{"compound": "interstitial Sb in amorphous Ru80P20", "system": "relaxed from the largest voids, mean over sites", "method": "DFT (r2SCAN)", "remark": "a learned potential made the glass", "Bader charge of Sb (at rest) [e]": 0.48, "Bader volume of Sb (at rest) [Å³]": 16.9, "magnetic moment of Sb (at rest) [μB]": 0, "distance from Sb to its nearest atom (at rest) [Å]": 2.58}